Crystal  Symmetry  Case  Method  Remark  Result
orthorhombic potassium platinum sulfide (K2PtS2)  Cmc2_1  at p = 4 GPa  evGW0@r²SCAN  -  calculated minimum direct band gap 3.561 eV
rhombohedral GaScSeTe2  R-3m  -  rVV10  -  mean atomic volume 27.8 Å3/atom
CGe2Si5  R3m  -  optPBE-vdW  -  mean atomic volume 18.8 Å3/atom
tetragonal BiSbNb2O8  I-4  -  PBE0  -  calculated Eg 3.94 eV
Sr2MgPbS4  P2/m  -  PET-OMAD-S (machine-learned potential)  without LO-TO splitting  top zone-centre optical mode 272 cm^-1
rhombohedral Sc-Au-Al compound Sc2AuAl3  R-3m  -  MACE-MPA-0 (machine-learned potential)  -  incompressibility 109 GPa
orthorhombic Zr-Zn compound Zr3Zn  Pmmm  -  HISS  -  mean atomic volume 21.0 Å3/atom
Pt2CuAl2  P3m1  -  r²SCAN+rVV10  -  ρλ along the c-axis 15.48 10⁻¹⁶ Ω m²